Computed values

* anti-CdI2-type Ti2O (10-10) in P-3m1, 12.9 Å thick film: PBE vacuum work function 3.6 eV